Calculated properties

hydroxylated m-ZrO2(-111) with 4.5 bridging OH/nm², reaction O-[C3H9Si]* + Zr(NMe2)4 → O-Zr(NMe2)3* + [C3H9Si]NMe2 (Zr(NMe2)4 = tetrakis(dimethylamido)zirconium) at a full inhibitor layer of (dimethylamino)trimethylsilane (bound by SiMe3(NMe2) + H* → SiC3H9* + C2H7N; 3.0 per nm²), less one molecule per cell,, supercell area 1.33 nm², p_gas = 10 Pa by transition-state theory on HSE06-D3(BJ)//r2SCAN+rVV10 (remark: not checked against measurements; from a constrained structure, not a true saddle; the top may be a constrained point on the way into the layer; with estimated vibrations) -> log10 of the rate constant from the adsorbed state in s⁻¹ at 250 °C -3.0
a-Si3N4 with 4.3 NH2/nm² and 4.3 NH/nm², reaction Hf(NMe2)4 → HfC8H24N4* (in which the surface's N-Si bond parts; Hf(NMe2)4 = tetrakis(dimethylamido)hafnium), supercell area 1.16 nm², p_gas = 10 Pa by transition-state theory on ωB97M-V//r2SCAN+rVV10 (remark: r2SCAN+rVV10 missed its lab check on sticking probabilities; its edge-sharing tetrahedra may be unusually reactive; one patch of a glass that a learned potential made; the adsorbed molecule has a nearly broken bond; the slab has a lower form; with estimated vibrations) -> log10 of the rate constant from the adsorbed state in s⁻¹ at 250 °C 0.1
OH-terminated amorphous Al2O3 (7.2 OH nm⁻²), reaction WF6 → WF5* + F* at a full inhibitor layer of acetic acid (bound by AcOH + OH* → C2H3O2* + H2O; 5.4 per nm²), less one molecule per cell,, supercell area 1.11 nm², p_gas = 10 Pa by transition-state theory on ωB97M-V//r2SCAN+rVV10 (remark: not checked against measurements; a higher saddle may lie on the way; a surface atom is drawn up, over an unknown barrier; from a constrained structure, not a true saddle; one patch of a glass that a learned potential made; the reference layer relaxed to a lower form; the slab has a lower form; the top may be a constrained point on the way into the layer; with estimated vibrations) -> log10 of the rate constant from the adsorbed state in s⁻¹ at 400 °C -8.4
clean Ru(0001), reaction [C2H2N3]H* + HfCp(NMe2)3 → [C2H2N3]Hf(C5H5)(NMe2)2* + HNMe2 (HfCp(NMe2)3 = (cyclopentadienyl)tris(dimethylamido)hafnium) at a full inhibitor layer of 1,2,4-triazole (bound by triazole → C2H3N3*; 3.8 per nm²), supercell area 1.57 nm², p_gas = 10 Pa by transition-state theory on optB88-vdW//r2SCAN+rVV10 (remark: not checked against measurements; with estimated vibrations) -> log10 of the rate constant from the adsorbed state in s⁻¹ at 250 °C -6.4
bare TiN(100), reaction Ru(tmm)(CO)3 → Ru(tmm)(CO)2* + CO* (Ru(tmm)(CO)3 = tricarbonyl(trimethylenemethane)ruthenium) at a full inhibitor layer of butylphosphonic acid (bound by BuPO3H2 → PC4H10O3* + ½ H2; 5.6 per nm²), 1.78 nm² cell, gas at 10 Pa by transition-state theory on rev-vdW-DF2//r2SCAN+rVV10 (remark: not checked against measurements; a surface atom is drawn up, over an unknown barrier; from a constrained structure, not a true saddle; its electronic state is in doubt; with estimated vibrations) -> log10 of the rate constant from the adsorbed state in s⁻¹ at 250 °C -93.3
OH-terminated amorphous HfO2 (6.7 OH nm⁻²), reaction [C6H6N]* + Ru(EtCp)2 → EtCp* + [C6H6N]Ru(EtCp) (Ru(EtCp)2 = bis(ethylcyclopentadienyl)ruthenium) at a full inhibitor layer of aniline (bound by aniline + OH* → C6H6N* + H2O; 4.2 per nm²), supercell area 1.19 nm², p_gas = 10 Pa by transition-state theory on rev-vdW-DF2//r2SCAN+rVV10 (remark: not checked against measurements; from a constrained structure, not a true saddle; one patch of a glass that a learned potential made; with estimated vibrations) -> log10 of the rate constant from the adsorbed state in s⁻¹ at 250 °C -42.9
OH-terminated amorphous SiO2 (4.1 OH nm⁻²), reaction O-H* + Hf(MeCp)2Me2 → O-Hf(MeCp)Me2* + MeCpH (Hf(MeCp)2Me2 = dimethylbis(methylcyclopentadienyl)hafnium), supercell area 1.45 nm², p_gas = 10 Pa by transition-state theory on HSE06-D3(BJ)//r2SCAN+rVV10 (remark: r2SCAN+rVV10 missed its lab check on sticking probabilities; one patch of a glass that a learned potential made; the saddle may be that of another motion; the slab has a lower form; with estimated vibrations) -> log10 of the rate constant from the adsorbed state in s⁻¹ at 250 °C -2.1
clean W(110), reaction Hf(NMe2)4 → Hf(NMe2)3* + NMe2* (Hf(NMe2)4 = tetrakis(dimethylamido)hafnium) at a full inhibitor layer of ethanethiol (bound by EtSH → C2H5S* + ½ H2; 6.1 per nm²), less one molecule per cell,, supercell area 1.48 nm², p_gas = 10 Pa by transition-state theory on rev-vdW-DF2//r2SCAN+rVV10 (remark: not checked against measurements; an unconfirmed saddle; with estimated vibrations) -> log10 of the rate constant from the adsorbed state in s⁻¹ at 250 °C -12.0
clean Cu(111), reaction Ta(NMe2)5 → Ta(NMe2)4* + NMe2* (Ta(NMe2)5 = pentakis(dimethylamido)tantalum), supercell area 0.88 nm², p_gas = 10 Pa by transition-state theory on rev-vdW-DF2//r2SCAN+rVV10 (remark: this method missed its lab check on sticking probabilities; crowded by its periodic images; with estimated vibrations) -> log10 of the rate constant from the adsorbed state in s⁻¹ at 250 °C -0.4
2×1-reconstructed Si(100) with both atoms of each dimer terminated by one H apiece, reaction Si-H* + MoCl5 → Si-MoCl4* + HCl at a full inhibitor layer of butylphosphonic acid (bound by BuPO3H2 + H* → PC4H10O3* + H2; 5.1 per nm²), less one molecule per cell,, supercell area 1.18 nm², p_gas = 10 Pa by transition-state theory on HSE06-D3(BJ)//r2SCAN+rVV10 (remark: not checked against measurements; a higher saddle may lie on the way; an unconfirmed saddle; its electronic state is in doubt; with estimated vibrations) -> log10 of the rate constant from the adsorbed state in s⁻¹ at 400 °C -6.2
(2×1)-reconstructed Si0.5Ge0.5(100) with each dimer atom capped by one H, reaction Ge-H* + Si2H6 → Ge-SiH3* + SiH4, supercell area 1.22 nm², p_gas = 10 Pa by transition-state theory on rev-vdW-DF2//r2SCAN+rVV10 (remark: this method missed its lab check on sticking probabilities; one random arrangement of the alloy; with estimated vibrations) -> log10 of the rate constant from the adsorbed state in s⁻¹ at 250 °C -6.6
Cu2O(100) with a bridging OH density of 5.6 nm⁻², as a model of the native oxide on Cu, reaction SiMe2(NMe2)2 → SiMe2(NMe2)* + NMe2* (with further changes of bonds; SiMe2(NMe2)2 = bis(dimethylamino)dimethylsilane), supercell area 1.43 nm², p_gas = 10 Pa by transition-state theory on HSE06-D3(BJ)//r2SCAN+rVV10 (remark: r2SCAN+rVV10 missed its lab check on sticking probabilities; the saddle covers only part of the step; with estimated vibrations) -> log10 of the rate constant from the adsorbed state in s⁻¹ at 250 °C -4.0